Computed values

gaseous [InH3]2
functional: PBE0-D3(BJ)
d_min(In-H), central atom to ligand: 1.706 Å
longest In-H bond length, centre to ligand: 1.943 Å
partial charge on the central In from IAO population analysis: 0.50 e
Bader charge of the central In atom: 1.11 e
internuclear distance between the central atoms: 2.942 Å

Si0.5Ge0.5(100) passivated with OH on the Si end and H on the Ge end of every dimer, switching sides from one dimer to the next in the row, O atom (in C2H4O2; bonded to H and C; accepting an H bond from O) of reacted acetic acid (inserted into a surface Ge-Si bond), at a coverage of 0.82/nm²
functional: PBEsol ΔSCF on r2SCAN+rVV10 geometries
remark: not checked against measurements; one random arrangement of the alloy; other products may be lower
O 1s BE shift (ref. O bound to H and C in AcOH gas): -2.56 eV

β-silicon nitride (P63/m), N self-interstitial (N_{i}), charge -1, C1 symmetry, atom: the defect's N, with 1 N and 2 Si as neighbours
functional: r2SCAN
remark: the structure may be metastable in r2SCAN; the defect has a further local mode, which wasn't calculated
Einstein frequency along the stiffest axis (all other atoms fixed): 856 cm-1
Einstein wavenumber along the intermediate principal axis (all other atoms fixed): 656 cm-1
Einstein wavenumber along the softest principal axis (all other atoms fixed): 489 cm-1

aqueous-phase Si–N bond breaking by H3PO4 in silicon nitride modeled by the Si(NH2)2F-NHSiH3 cluster, no further explicit waters, etchant at 1 mol/L, an alternative to the lowest path found, associative path
functional: ωB97M-V/SMD//B3LYP-D4
remark: this method missed its lab check; ωB97M-V's Si-N barriers are far below those from measured etch rates
free energy of activation ΔG_act (25 °C, max. rise from reactants or any prior minimum): 53.3 kJ/mol